Computed values

When Al₄GaZn₂ [R3̄m] is calculated with r2SCAN, the absorption of a small sphere in water (400 to 700 nm) is 3.1 μm²/μm³ and the absorption of a small sphere in water (700 to 1350 nm) is 0.95 μm²/μm³.
We ran r²SCAN+rVV10 on CoRbTe₃Ti [P2₁/m] and found that its electrons per atom (filled shells, Rb 4p) is 6.0, its band centre from the valence band top (filled shells, Rb 4p) is -12.12 eV, its electrons per atom (filled shells, Co 3d) is 7.7, its band centre from the valence band top (filled shells, Co 3d) is -2.48 eV, its electrons per atom (filled shells, Ti 3d) is 2.8 and its band centre from the valence band top (filled shells, Ti 3d) is -2.28 eV.
We ran r²SCAN+rVV10 on Cl₃La₄P₂ [P3̄m1] and found that its unscreened plasma energy of free electrons is 3.12 eV, its least unscreened plasma energy over polarisations is 0.14 eV, its lowest plasmon is 1.88 eV, its width of clear window above plasmon is 0.28 eV, its sunlight absorbed by an opaque piece is 55 % and its daylight through a 10 nm film is 84 %.
We ran r²SCAN+rVV10 on SSn [Cmc2₁] and found that its mean electron effective mass is 0.27 electron masses. Experiment gives SSn (orthorhombic, Pnma) an electron mass of 0.45 m_e (density-of-states).
When Tl2UGeS4 [P2/m] is calculated with r²SCAN+rVV10, the electron density of states mass is 2.1 m_e, the effective density of conduction states at 300 K is 7.8e+19 per cm³, the distance to the next conduction band of its spin is 0.03 eV, the hole mass is 1.7 m_e, the hole density of states mass is 4.8 m_e and the effective density of valence states at 300 K is 2.7e+20 per cm³.
When MgS₄Zn₃ [P4̄3m] is calculated with r2SCAN, the electrons per atom (filled shells, Zn 3d) is 10, the band centre from the valence band top (filled shells, Zn 3d) is -5.88 eV, the electrons per atom (filled shells, S 3p) is 5.3 and the band centre from the valence band top (filled shells, S 3p) is -2.21 eV.
When C₃Hf₄N₂Sc [R3̄m] is calculated with r2SCAN, the interband ε2 (3 eV) is 8.5 and the interband ε2 (5 eV) is 8.0.
When K2Cu2UTe4 [C2/m] is calculated with r²SCAN+rVV10, the field gradient Vzz (K) is -0.63 ×10²¹ V/m², the field gradient's asymmetry (K) is 0.10, the quadrupole coupling size (K) is 0.919 MHz, the highest NQR line (K) is 0.460 MHz, the field gradient Vzz (Cu) is 1.43 ×10²¹ V/m² and the field gradient's asymmetry (Cu) is 0.91.
We ran r2SCAN on Ga₂Nb₃Ta [Cmmm] and found that its volume is 17 Å³ per atom.
When As₃GaLa₂Ni₄ [P4̄m2] is calculated with r2SCAN, the states at the Fermi level per eV per atom of its element (La 5d) is 0.44, the states at the Fermi level per eV per atom of its element (La 4f) is 0.096, the states at the Fermi level per eV per atom of its element (Ni 3d) is 0.56, the states at the Fermi level per eV per atom of its element (Ga 4s) is 0.086, the states at the Fermi level per eV per atom of its element (Ga 4p) is 0.30 and the states at the Fermi level per eV per atom of its element (As 4s) is 0.029.
We ran r2SCAN on AgAl₃Sc₄ [I4/mmm] and found that its interband ε2 (0.5 eV) is 18, its interband ε2 (0.75 eV) is 12, its interband ε2 (1 eV) is 17, its interband ε2 (1.25 eV) is 26, its interband ε2 (1.5 eV) is 33 and its interband ε2 (2 eV) is 21.
When AsLiRu [P4/nmm] is calculated with r2SCAN, the absorption of a small sphere in water (400 to 700 nm) is 14 μm²/μm³ and the absorption of a small sphere in water (700 to 1350 nm) is 4.2 μm²/μm³.